At the r2SCAN+rVV10 level, the reaction Zn-O + H2S → Zn-SH + H-O of one molecule with one Zn-O bond in InGaZnO4 (amorphous) (at one 1.97 Å bond picked for a low transition state and for a low product, with the attacked Zn bonded to 4 O, and the leaving O to 2 Zn and 2 In at angles of 84°, 113° and 166° to the bond, with the molecule beside it, before it reacts) (remark: a learned potential made the glass; other bonds change too) shows a q_Bader(attacked Zn) of 1.28 e, a Bader effective charge of the departing O atom of -1.28 e, a partial charge (Bader) on the molecule's S of 0.01 e and a QTAIM charge of the transferred H atom of -0.01 e.
At the r2SCAN+rVV10 level, the reaction Zn-O + NH3 → Zn-NH2 + H-O of one molecule with one Zn-O bond in Zn2SiO4 (amorphous) (d(Zn–O) = 1.98 Å, chosen as typical, attacked ZnO_4 site, leaving O coordinated by 1 Si and 2 Zn (100°, 121° to the bond), molecule beside the bond, unreacted) (remark: a learned potential made the glass; other bonds change too) shows a q_Bader(attacked Zn) of 1.32 e, a Bader effective charge of the departing O atom of -1.49 e, a partial charge (Bader) on the molecule's N of -1.29 e and a QTAIM charge of the transferred H atom of 0.48 e.